DFT results

Calculations on the neutral V_Ir defect (site 1 of 2) in monoclinic Ir [C2/m] (27-site supercell) with r²SCAN yield a mean radial shift ⟨Δr⟩ of the defect's first neighbours (negative if inward) of -0.049 Å and a largest displacement of a host atom of 0.064 Å. Calculations on Mg substituting for Nb in C15 NbCr2 [Fd-3m] (1 in 8) with PBEsol yield a substitution energy E_sub of 0.92 eV. With r²SCAN, we obtain for the Hf_Nb defect in hexagonal Nb2Mn3Al [P6_3/mmc] (1 of 12 replaced) (remark: doubtful) a DOS within ~0.4 eV of E_F of 0.868 states/eV per atom, a spin polarization around the Fermi energy of 2.11 %, a net spin magnetisation per cell of 23.91 μB and a maximum spin magnetic moment on a single atom of 3.224 μB. With r²SCAN, we obtain for cubic TaFe4Zn [F-43m] a lattice parameter a of 6.736 Å. With PBEsol, we obtain for Zr substituting for Ca in CaMnRuGe2 [I-4m2] (1 in 5) a DOS within ~0.4 eV of E_F of 0.509 states/eV per atom, a spin polarization around the Fermi energy of -5.20 %, a net spin magnetisation per cell of 13.07 μB and a maximum spin magnetic moment on a single atom of 2.780 μB. Calculations on the (110) surface plane of tetragonal InBN2 [I-42d] (film thickness 7.9 Å) with MGGAC yield an ionization energy of 5.21 eV. Calculations on MgHg3SeTe3 [R3m] with r²SCAN yield a computed bandgap of 0.00 eV. With r²SCAN, we obtain for the (100) surface plane of tetragonal ScPd2Cu [I4/mmm] (film thickness 6.0 Å) a work function φ of 4.03 eV. Calculations on the neutral Al_Mg defect in tetragonal MgPtAl5 [P4/mmm] (28 atoms per supercell, pure elements as reference) with OFR2 (remark: doubtful: it includes the strain energy of another functional's geometry) yield a formation energy of 0.37 eV. Calculations on a sheet of HfVSnS6 [Cm] (1 layer) with N12 yield a magnetization M of 0.11 Bohr magnetons per atom. Calculations on a neutral Ta vacancy in ZrTa2Al4 [I4/mmm] (28-atom cell, from the pure elements) with OFR2 (remark: doubtful: it includes the strain energy of another functional's geometry) yield a formation energy of 2.58 eV. Calculations on the B_C defect (next to 3 Ta and 3 Ti) in trigonal TaTi2C3 [P-3m1] (1 of 12 replaced) with PBEsol yield a substitution energy E_sub of 0.56 eV.